At the LDA level, wurtzite GaN with Sc on 25% of the cation sites ((0001) film at +2% biaxial strain, one quasi-random Ga36Sc12N48 cell, single domain) (remark: the same calculation in r2SCAN+rVV10 missed its lab check) shows an effective piezoelectric coefficient d33,f of a clamped film along the film normal of 9.76 pm/V.
According to PBEsol, polar orthorhombic (Pca21) Hf0.5Zr0.5O2 with Y on 6.25% of the cation sites and compensating vacancies on 1.56% of the O sites (film orientation (001), biaxial strain -3%, alloy model: one Hf15Zr15Y2O63 SQS, domain state: single, tensor axes: 1 = long axis, 3 = P direction from the fluorite reference) (remark: not checked against measurements; functionals disagree widely) has an effective piezoelectric coefficient d33,f of a clamped film along the film normal of -1.29 pm/V.
According to LDA, wurtzite GaN with 33.3% In on the cation sublattice ((0001) monodomain film, in-plane biaxial strain 0%, a single quasi-random Ga32In16N48 configuration) (remark: the same calculation in r2SCAN+rVV10 missed its lab check) has an effective piezoelectric coefficient d33,f of a clamped film along the film normal of 2.92 pm/V.
At the r2SCAN level, wurtzite GaN with 8.33% Gd on the cation sublattice ((0001) monodomain film, in-plane biaxial strain -1%, a single quasi-random Ga44Gd4N48 configuration) (remark: the same calculation in r2SCAN+rVV10 missed its lab check) shows an effective piezoelectric coefficient d33,f of a clamped film along the film normal of 2.33 pm/V.
According to PBEsol, wurtzite AlN with Mg on 16.7% of the cation sites and Hf on 16.7% of the cation sites ((0001) film at +1% biaxial strain, one quasi-random Al32Mg8Hf8N48 cell, single domain) (remark: the same calculation in r2SCAN+rVV10 missed its lab check) has an effective piezoelectric coefficient d33,f of a clamped film along the film normal of 15.58 pm/V.
At the LDA level, wurtzite ZnO with 66.7% Mg on the cation sublattice ((0001) monodomain film, in-plane biaxial strain -1%, a single quasi-random Mg32Zn16O48 configuration) (remark: the same calculation in r2SCAN+rVV10 missed its lab check) shows an effective piezoelectric coefficient d33,f of a clamped film along the film normal of 7.70 pm/V.
At the PBEsol level, polar orthorhombic (Pca21) ZrO2 with Al on 6.25% of the cation sites and compensating vacancies on 1.56% of the O sites (film orientation (111), biaxial strain +1%, alloy model: one Zr30Al2O63 SQS, domain state: single, tensor axes: 1 = long axis, 3 = P direction from the fluorite reference) (remark: not checked against measurements) shows an effective piezoelectric coefficient d33,f of a clamped film along the film normal of -0.88 pm/V.
At the LDA level, polar orthorhombic (Pca21) HfO2 with Be on 3.12% of the cation sites and compensating vacancies on 1.56% of the O sites ((001) film at -2% biaxial strain, one quasi-random Hf31BeO63 cell, single domain, axis 1 the long one and 3 along the polarization as counted from fluorite) (remark: not checked against measurements) shows an effective piezoelectric coefficient d33,f of a clamped film along the film normal of -3.44 pm/V.
According to r2SCAN, polar orthorhombic (Pca21) HfO2 with Ce on 12.5% of the cation sites (film orientation (001), biaxial strain 0%, alloy model: one Hf28Ce4O64 SQS, domain state: single, tensor axes: 1 = long axis, 3 = P direction from the fluorite reference) (remark: not checked against measurements) has an effective piezoelectric coefficient d33,f of a clamped film along the film normal of -3.64 pm/V.
At the LDA level, Pca2_1 HfO2:(Al,Sc) with 6.25% Al and 6.25% Sc on the cation sublattice and 3.12% charge-compensating V_O on the O sublattice (fully relaxed, one Hf28Al2Sc2O62 special quasirandom structure (SQS), single-domain, x_1 along the long axis and x_3 along P, with P referenced to fluorite) (remark: not checked against measurements; the polar phase is strongly distorted; functionals disagree widely) shows a piezoelectric strain coefficient d33,f of a laterally clamped film, along c of -0.21 pm/V.
According to r²SCAN+rVV10, polar orthorhombic (Pca21) ZrO2 with Sc on 6.25% of the cation sites and compensating vacancies on 1.56% of the O sites (film orientation (111), biaxial strain -3%, alloy model: one Zr30Sc2O63 SQS, domain state: single, tensor axes: 1 = long axis, 3 = P direction from the fluorite reference) (remark: not checked against measurements) has an effective piezoelectric coefficient d33,f of a clamped film along the film normal of -4.32 pm/V.
According to LDA, wurtzite AlN with In on 33.3% of the cation sites ((0001) film at 0% biaxial strain, one quasi-random Al32In16N48 cell, single domain) (remark: the same calculation in r2SCAN+rVV10 missed its lab check) has an effective piezoelectric coefficient d33,f of a clamped film along the film normal of 4.08 pm/V.
According to LDA, wurtzite ZnO with Mg on 50% of the cation sites ((0001) film at +1% biaxial strain, one quasi-random Zn24Mg24O48 cell, single domain) (remark: the same calculation in r2SCAN+rVV10 missed its lab check) has an effective piezoelectric coefficient d33,f of a clamped film along the film normal of 11.14 pm/V.
According to PBEsol, polar orthorhombic (Pca21) HfO2 with Y on 6.25% of the cation sites and compensating vacancies on 1.56% of the O sites ((111) film at 0% biaxial strain, one quasi-random Hf30Y2O63 cell, single domain, axis 1 the long one and 3 along the polarization as counted from fluorite) (remark: not checked against measurements) has an effective piezoelectric coefficient d33,f of a clamped film along the film normal of -1.65 pm/V.
At the PBEsol level, wurtzite Al0.67Sc0.33N with 8.33% Ga on the cation sublattice ((0001) monodomain film, in-plane biaxial strain -1%, a single quasi-random Al28Sc16Ga4N48 configuration) (remark: the same calculation in r2SCAN+rVV10 missed its lab check) shows an effective piezoelectric coefficient d33,f of a clamped film along the film normal of 10.04 pm/V.
According to r2SCAN, polar orthorhombic (Pca21) HfO2 with Mg on 3.12% of the cation sites and compensating vacancies on 1.56% of the O sites (film orientation (111), biaxial strain +1%, alloy model: one Hf31MgO63 SQS, domain state: single, tensor axes: 1 = long axis, 3 = P direction from the fluorite reference) (remark: not checked against measurements) has an effective piezoelectric coefficient d33,f of a clamped film along the film normal of -1.44 pm/V.
At the PBEsol level, Mg and Si co-doped wurtzite AlN (8.33% and 8.33% of cation sites, respectively) ((0001) monodomain film, in-plane biaxial strain +3%, a single quasi-random Al40Mg4Si4N48 configuration) (remark: the same calculation in r2SCAN+rVV10 missed its lab check) shows an effective piezoelectric coefficient d33,f of a clamped film along the film normal of 9.24 pm/V.
At the LDA level, wurtzite Al0.67Sc0.33N with 16.7% Y on the cation sublattice ((0001) monodomain film, in-plane biaxial strain -2%, a single quasi-random Al24Sc16Y8N48 configuration) (remark: the same calculation in r2SCAN+rVV10 missed its lab check) shows an effective piezoelectric coefficient d33,f of a clamped film along the film normal of 14.70 pm/V.
According to PBEsol, Mg and Ti co-doped wurtzite AlN (8.33% and 8.33% of cation sites, respectively) ((0001) monodomain film, in-plane biaxial strain +1%, a single quasi-random Al40Mg4Ti4N48 configuration) (remark: the same calculation in r2SCAN+rVV10 missed its lab check) has an effective piezoelectric coefficient d33,f of a clamped film along the film normal of 8.63 pm/V.
According to r2SCAN, wurtzite GaN with 33.3% Lu on the cation sublattice ((0001) monodomain film, in-plane biaxial strain 0%, a single quasi-random Ga32Lu16N48 configuration) (remark: the same calculation in r2SCAN+rVV10 missed its lab check) has an effective piezoelectric coefficient d33,f of a clamped film along the film normal of 7.40 pm/V.
According to r²SCAN+rVV10, polar orthorhombic (Pca21) ZrO2 with Sr on 6.25% of the cation sites and compensating vacancies on 3.12% of the O sites (film orientation (001), biaxial strain -2%, alloy model: one Zr30Sr2O62 SQS, domain state: single, tensor axes: 1 = long axis, 3 = P direction from the fluorite reference) (remark: not checked against measurements; functionals disagree widely) has an effective piezoelectric coefficient d33,f of a clamped film along the film normal of -3.18 pm/V.
At the r2SCAN level, polar orthorhombic (Pca21) ZrO2 ((001) film at -2% biaxial strain, single domain, axis 1 the long one and 3 along the polarization as counted from fluorite) (remark: not checked against measurements) shows an effective piezoelectric coefficient d33,f of a clamped film along the film normal of -1.87 pm/V.
At the r²SCAN+rVV10 level, polar orthorhombic (Pca21) HfO2 with Sc on 12.5% of the cation sites and compensating vacancies on 3.12% of the O sites ((001) film at +2% biaxial strain, one quasi-random Hf28Sc4O62 cell, single domain, axis 1 the long one and 3 along the polarization as counted from fluorite) (remark: not checked against measurements) shows an effective piezoelectric coefficient d33,f of a clamped film along the film normal of -4.19 pm/V.
At the r2SCAN level, polar orthorhombic (Pca21) HfO2 with Er on 6.25% of the cation sites and compensating vacancies on 1.56% of the O sites (film orientation (111), biaxial strain -2%, alloy model: one Hf30Er2O63 SQS, domain state: single, tensor axes: 1 = long axis, 3 = P direction from the fluorite reference) (remark: not checked against measurements) shows an effective piezoelectric coefficient d33,f of a clamped film along the film normal of -3.02 pm/V.